DFT results

| Crystal | Symmetry | System | Functional | Remark | Surface formation energy [J/m2] |
|---|---|---|---|---|---|
| Ca5Nb4O15(01-12) surface | P-3m1, #164 | - | r2SCAN+rVV10 | perhaps lowered by a distortion | 1.04 |
| pyrite-type CdS2(2 0 1) surface | - | - | DFT (r2SCAN) | - | 0.48 |
| HfNbGe(1 1 2) surface | I4/mmm, #139 | - | DFT (r2SCAN) | - | 1.95 |
| Sr8Zr7RuO24(0 2 -3) surface | P-1, #2 | - | DFT (r2SCAN) | - | 1.36 |
| Ba3Si2As4(0 0 1) surface | C2/c, #15 | - | r2SCAN+rVV10 | - | 0.49 |
| Ti4Nb3Mo2(0 1 2) surface | P-1, #2 | - | DFT (PBEsol) | - | 2.44 |
| GeSiS4 | I-4 | (112) surface | r2SCAN+rVV10 | - | 0.76 |
| cubic silver molybdate(3 1 0) surface | - | - | DFT (r2SCAN) | - | 0.47 |
| RuBe2(0001) surface | P63/mmc, #194 | - | DFT (r2SCAN) | - | 2.44 |
| ThPdSi(10-12) surface | P63mc, #186 | - | DFT (PBEsol) | - | 1.43 |
| CaPtCu(0 0 1) surface | Imma, #74 | - | r2SCAN+rVV10 | - | 1.37 |
| Nb3W5(10-14) surface | R-3m, #166 | - | DFT (r2SCAN) | - | 3.37 |